Calculated properties

At the HSE06-D3(BJ)//r²SCAN+rVV10 level, benzaldehyde adsorbed on a-Al2O3 slab with 7.2 surface OH per nm² (1.11 nm² supercell) (remark: not checked against measurements; one patch of a glass that a learned potential made; the slab has a lower form) shows an adsorption energy of the intact molecule, negative when bound of -1.21 eV.